Computed values

Within r2SCAN, LaRh6Ge4 (space group P-6m2, No. 187) is found to have an unscreened free-carrier plasma energy ħω_p of 3.14 eV, a minimum unscreened plasma energy over polarizations of 2.91 eV, a lowest plasmon frequency of 16.63 eV, a total solar absorptance of an opaque surface of 45 %, a fraction of daylight transmitted by a 10-nm-thick film of 22 % and a width of the energy range where the principal components of Re ε differ in sign of 0.00 eV.
Zr2Pd8Si (space group Immm, No. 71) was studied in r2SCAN, where its unscreened free-carrier plasma energy ħω_p equals 2.91 eV, its minimum unscreened plasma energy over polarizations equals 1.99 eV, its total solar absorptance of an opaque surface equals 47 %, its fraction of daylight transmitted by a 10-nm-thick film equals 18 %, its width of the energy range where the principal components of Re ε differ in sign equals 0.00 eV and its average interband ε₂ between 800 and 2500 nm equals 26.
YAu2Ga (space group P6_3/mmc, No. 194) was studied in r2SCAN, where its unscreened free-carrier plasma energy ħω_p equals 4.98 eV, its minimum unscreened plasma energy over polarizations equals 3.91 eV, its lowest plasmon frequency equals 12.64 eV, its plasmonic figure of merit −ε′/ε″ at 633 nm equals 0.23, its total solar absorptance of an opaque surface equals 39 % and its fraction of daylight transmitted by a 10-nm-thick film equals 39 %.
Mg2Au3Al (space group Cmmm, No. 65) was studied in r2SCAN, where its unscreened free-carrier plasma energy ħω_p equals 7.94 eV, its minimum unscreened plasma energy over polarizations equals 7.22 eV, its lowest plasmon frequency equals 14.98 eV, its plasmonic figure of merit −ε′/ε″ at 633 nm equals 1.3, its total solar absorptance of an opaque surface equals 17 % and its fraction of daylight transmitted by a 10-nm-thick film equals 18 %.
Within r2SCAN, LaMgRhIn3 (space group Pmma, No. 51) is found to have an unscreened free-carrier plasma energy ħω_p of 3.53 eV, a minimum unscreened plasma energy over polarizations of 3.44 eV, a lowest plasmon frequency of 12.33 eV, a plasmonic figure of merit −ε′/ε″ at 633 nm of 0.06, a total solar absorptance of an opaque surface of 43 % and a fraction of daylight transmitted by a 10-nm-thick film of 20 %.
Within r2SCAN, Pd2Pt5Cu2 (space group C2/m, No. 12) is found to have an unscreened free-carrier plasma energy ħω_p of 4.56 eV, a minimum unscreened plasma energy over polarizations of 3.79 eV, a plasmonic figure of merit −ε′/ε″ at 633 nm of 0.87, a total solar absorptance of an opaque surface of 25 %, a fraction of daylight transmitted by a 10-nm-thick film of 20 % and a width of the energy range where the principal components of Re ε differ in sign of 0.00 eV.
Ta2NbRh (space group Fm-3m, No. 225) was studied in r2SCAN, where its unscreened free-carrier plasma energy ħω_p equals 3.92 eV, its lowest plasmon frequency equals 11.23 eV, its total solar absorptance of an opaque surface equals 33 %, its fraction of daylight transmitted by a 10-nm-thick film equals 8 % and its average interband ε₂ between 800 and 2500 nm equals 60.
La3Pd2Cu3 (space group Cmcm, No. 63) was studied in r2SCAN, where its unscreened free-carrier plasma energy ħω_p equals 2.81 eV, its minimum unscreened plasma energy over polarizations equals 2.32 eV, its lowest plasmon frequency equals 10.54 eV, its plasmonic figure of merit −ε′/ε″ at 633 nm equals 0.43, its total solar absorptance of an opaque surface equals 42 % and its fraction of daylight transmitted by a 10-nm-thick film equals 39 %.
BaNiIr2 (space group R-3m) was studied in r2SCAN, where its unscreened free-carrier plasma energy ħω_p equals 2.89 eV, its minimum unscreened plasma energy over polarizations equals 0.44 eV, its lowest plasmon frequency equals 9.25 eV, its plasmonic figure of merit −ε′/ε″ at 633 nm equals 0.17, its total solar absorptance of an opaque surface equals 43 % and its fraction of daylight transmitted by a 10-nm-thick film equals 26 %.
Within r2SCAN, Ca2NiPd2 (space group Immm) is found to have an unscreened free-carrier plasma energy ħω_p of 3.41 eV, a minimum unscreened plasma energy over polarizations of 2.85 eV, a lowest plasmon frequency of 8.08 eV, a plasmonic figure of merit −ε′/ε″ at 633 nm of 0.26, a total solar absorptance of an opaque surface of 45 % and a fraction of daylight transmitted by a 10-nm-thick film of 34 %.
YSc2Cu2 (space group Cmcm, No. 63) was studied in r2SCAN, where its unscreened free-carrier plasma energy ħω_p equals 3.59 eV, its minimum unscreened plasma energy over polarizations equals 2.62 eV, its lowest plasmon frequency equals 12.66 eV, its plasmonic figure of merit −ε′/ε″ at 633 nm equals 0.24, its total solar absorptance of an opaque surface equals 42 % and its fraction of daylight transmitted by a 10-nm-thick film equals 40 %.
Within r2SCAN, Pd2AgGa2 (space group P4/mbm) is found to have an unscreened free-carrier plasma energy ħω_p of 5.69 eV, a minimum unscreened plasma energy over polarizations of 5.39 eV, a lowest plasmon frequency of 12.35 eV, a total solar absorptance of an opaque surface of 40 %, a fraction of daylight transmitted by a 10-nm-thick film of 27 % and a width of the energy range where the principal components of Re ε differ in sign of 0.00 eV.